At the the learned potential PET-MAD, at its own relaxed structure and not DFT's level, BHf5Hg3 in P63/mcm shows a volume after relaxation with a machine learning potential of 19.49 Å³ per atom, a formation energy ΔEf with structures relaxed and evaluated by a machine-learned interatomic potential of -0.279 eV per atom and a ML-potential decomposition energy (negative if stable, all structures relaxed with the same potential) of 24 meV atom⁻¹. According to the learned potential PET-OMat, at its own relaxed structure and not DFT's, CsNd2Sb6 in P4mm has a volume after relaxation with a machine learning potential of 33.76 Å³ per atom, a formation energy ΔEf with structures relaxed and evaluated by a machine-learned interatomic potential of -0.536 eV per atom and a ML-potential decomposition energy (negative if stable, all structures relaxed with the same potential) of 106 meV atom⁻¹. At the the learned potential PET-OMATPES, at its own relaxed structure and not DFT's level, GdU2O6F in Immm shows a volume after relaxation with a machine learning potential of 11.95 Å³ per atom, a formation energy ΔEf with structures relaxed and evaluated by a machine-learned interatomic potential of -3.639 eV per atom and a ML-potential decomposition energy (negative if stable, all structures relaxed with the same potential) of 113 meV atom⁻¹. According to the learned potential PET-OMATPES, at its own relaxed structure and not DFT's, ILiTe2V2 in Ama2 has a volume after relaxation with a machine learning potential of 24.64 Å³ per atom, a formation energy ΔEf with structures relaxed and evaluated by a machine-learned interatomic potential of -0.732 eV per atom and a ML-potential decomposition energy (negative if stable, all structures relaxed with the same potential) of 121 meV atom⁻¹. At the the learned potential PET-OMATPES, at its own relaxed structure and not DFT's level, Fe3PTi in P4/nmm shows a volume after relaxation with a machine learning potential of 12.63 Å³ per atom, a formation energy ΔEf with structures relaxed and evaluated by a machine-learned interatomic potential of -0.527 eV per atom and a ML-potential decomposition energy (negative if stable, all structures relaxed with the same potential) of 50 meV atom⁻¹. At the the learned potential PET-OMATPES, at its own relaxed structure and not DFT's level, Cr2F6Li in C2/c shows a volume after relaxation with a machine learning potential of 12.95 Å³ per atom, a formation energy ΔEf with structures relaxed and evaluated by a machine-learned interatomic potential of -2.980 eV per atom and a ML-potential decomposition energy (negative if stable, all structures relaxed with the same potential) of 82 meV atom⁻¹. At the the learned potential PET-OMATPES, at its own relaxed structure and not DFT's level, Co5Na3O10 in Cm shows a volume after relaxation with a machine learning potential of 10.27 Å³ per atom, a formation energy ΔEf with structures relaxed and evaluated by a machine-learned interatomic potential of -1.456 eV per atom and a ML-potential decomposition energy (negative if stable, all structures relaxed with the same potential) of 11 meV atom⁻¹. According to the learned potential PET-MAD, at its own relaxed structure and not DFT's, RhSi5Y3 in P-62m has a volume after relaxation with a machine learning potential of 18.51 Å³ per atom, a formation energy ΔEf with structures relaxed and evaluated by a machine-learned interatomic potential of -0.723 eV per atom and a ML-potential decomposition energy (negative if stable, all structures relaxed with the same potential) of 164 meV atom⁻¹. At the the learned potential PET-OMATPES, at its own relaxed structure and not DFT's level, Bi2NNiU in P4/nmm shows a volume after relaxation with a machine learning potential of 22.81 Å³ per atom, a formation energy ΔEf with structures relaxed and evaluated by a machine-learned interatomic potential of -0.547 eV per atom and a ML-potential decomposition energy (negative if stable, all structures relaxed with the same potential) of 165 meV atom⁻¹. According to the learned potential PET-OMATPES, at its own relaxed structure and not DFT's, NiO6PtRh2 in R3 has a volume after relaxation with a machine learning potential of 10.52 Å³ per atom, a formation energy ΔEf with structures relaxed and evaluated by a machine-learned interatomic potential of -0.836 eV per atom and a ML-potential decomposition energy (negative if stable, all structures relaxed with the same potential) of 84 meV atom⁻¹. At the the learned potential PET-OMATPES, at its own relaxed structure and not DFT's level, Np4S4Se5 in P-42m shows a volume after relaxation with a machine learning potential of 23.95 Å³ per atom, a formation energy ΔEf with structures relaxed and evaluated by a machine-learned interatomic potential of -1.530 eV per atom and a ML-potential decomposition energy (negative if stable, all structures relaxed with the same potential) of 122 meV atom⁻¹. At the the learned potential PET-MAD, at its own relaxed structure and not DFT's level, Li2PRu in P4/nmm shows a volume after relaxation with a machine learning potential of 11.97 Å³ per atom, a formation energy ΔEf with structures relaxed and evaluated by a machine-learned interatomic potential of -0.593 eV per atom and a ML-potential decomposition energy (negative if stable, all structures relaxed with the same potential) of 93 meV atom⁻¹. According to the learned potential PET-OMATPES, at its own relaxed structure and not DFT's, Cu4MnP2 in P42/mnm has a volume after relaxation with a machine learning potential of 13.34 Å³ per atom, a formation energy ΔEf with structures relaxed and evaluated by a machine-learned interatomic potential of -0.171 eV per atom and a ML-potential decomposition energy (negative if stable, all structures relaxed with the same potential) of 60 meV atom⁻¹. According to the learned potential PET-OMATPES, at its own relaxed structure and not DFT's, CoO6TiY2 in P21/m has a volume after relaxation with a machine learning potential of 11.14 Å³ per atom, a formation energy ΔEf with structures relaxed and evaluated by a machine-learned interatomic potential of -3.195 eV per atom and a ML-potential decomposition energy (negative if stable, all structures relaxed with the same potential) of 23 meV atom⁻¹. According to the learned potential PET-MAD, at its own relaxed structure and not DFT's, As3Cu3La4Sb5 in Pmm2 has a volume after relaxation with a machine learning potential of 24.61 Å³ per atom, a formation energy ΔEf with structures relaxed and evaluated by a machine-learned interatomic potential of -0.931 eV per atom and a ML-potential decomposition energy (negative if stable, all structures relaxed with the same potential) of 18 meV atom⁻¹. According to the learned potential PET-OMATPES, at its own relaxed structure and not DFT's, EuH5Ni2Pt2 in I4/mmm has a volume after relaxation with a machine learning potential of 10.20 Å³ per atom, a formation energy ΔEf with structures relaxed and evaluated by a machine-learned interatomic potential of -0.260 eV per atom and a ML-potential decomposition energy (negative if stable, all structures relaxed with the same potential) of 94 meV atom⁻¹. According to the learned potential PET-OMATPES, at its own relaxed structure and not DFT's, Li4N3Ni2Sr in R-3m has a volume after relaxation with a machine learning potential of 12.48 Å³ per atom, a formation energy ΔEf with structures relaxed and evaluated by a machine-learned interatomic potential of -0.439 eV per atom and a ML-potential decomposition energy (negative if stable, all structures relaxed with the same potential) of 62 meV atom⁻¹. At the the learned potential PET-OMATPES, at its own relaxed structure and not DFT's level, Lu12Ni3Zn4 in R3 shows a volume after relaxation with a machine learning potential of 22.55 Å³ per atom, a formation energy ΔEf with structures relaxed and evaluated by a machine-learned interatomic potential of -0.280 eV per atom and a ML-potential decomposition energy (negative if stable, all structures relaxed with the same potential) of 73 meV atom⁻¹. At the the learned potential PET-MAD, at its own relaxed structure and not DFT's level, Rb2Sc9Se9 in I4/mmm shows a volume after relaxation with a machine learning potential of 24.48 Å³ per atom, a formation energy ΔEf with structures relaxed and evaluated by a machine-learned interatomic potential of -1.596 eV per atom and a ML-potential decomposition energy (negative if stable, all structures relaxed with the same potential) of 78 meV atom⁻¹. According to the learned potential PET-OMATPES, at its own relaxed structure and not DFT's, Mo2NiP2Ru in P-62m has a volume after relaxation with a machine learning potential of 12.86 Å³ per atom, a formation energy ΔEf with structures relaxed and evaluated by a machine-learned interatomic potential of -0.539 eV per atom and a ML-potential decomposition energy (negative if stable, all structures relaxed with the same potential) of 19 meV atom⁻¹. According to the learned potential PET-MAD, at its own relaxed structure and not DFT's, Cs2Cu3O4 in R-3m has a volume after relaxation with a machine learning potential of 17.96 Å³ per atom, a formation energy ΔEf with structures relaxed and evaluated by a machine-learned interatomic potential of -0.880 eV per atom and a ML-potential decomposition energy (negative if stable, all structures relaxed with the same potential) of 158 meV atom⁻¹. According to the learned potential PET-OMATPES, at its own relaxed structure and not DFT's, F13Hg4V3 in R-3m has a volume after relaxation with a machine learning potential of 37.93 Å³ per atom, a formation energy ΔEf with structures relaxed and evaluated by a machine-learned interatomic potential of -2.364 eV per atom and a ML-potential decomposition energy (negative if stable, all structures relaxed with the same potential) of 123 meV atom⁻¹. At the the learned potential PET-MAD, at its own relaxed structure and not DFT's level, MgPdTe in P4/nmm shows a volume after relaxation with a machine learning potential of 20.96 Å³ per atom, a formation energy ΔEf with structures relaxed and evaluated by a machine-learned interatomic potential of -0.646 eV per atom and a ML-potential decomposition energy (negative if stable, all structures relaxed with the same potential) of 150 meV atom⁻¹. According to the learned potential PET-MAD, at its own relaxed structure and not DFT's, Hg2P2Sr in I4/mmm has a volume after relaxation with a machine learning potential of 23.68 Å³ per atom, a formation energy ΔEf with structures relaxed and evaluated by a machine-learned interatomic potential of -0.249 eV per atom and a ML-potential decomposition energy (negative if stable, all structures relaxed with the same potential) of 331 meV atom⁻¹.